hybrid DFT (HSE06) gives F_S in Sc₂S₃ (scandium sesquisulfide) [Fddd, orthorhombic] (atomic position 16e: 0.37, 0.12, 0.12) (remark: further charges may be stable) a donor level (+/0) above E_v of 1.97 eV and a donor level (+/0) below E_c of 0.02 eV.